First-principles data

Task: estimate the LDA on r2SCAN+rVV10 geometries result for a shorted capacitor of polar (Pca21) Hf0.5Zr0.5O2 (111) between Rh(111) electrodes (6 cation planes thick, ordered alloy, fcc Rh strained to fit the film, abrupt single-domain model, polarization counted from cubic fluorite, with 1/2 O added and 1/2 H added for each outermost cation at its top interface, polarized toward the top interface) (remark: not checked against measurements; includes any change in the interface's reconstruction).
Answer: energy change from the stoichiometric interface (relative to O2 and H2 at 0 K, uncorrected) -3.30 eV per OH added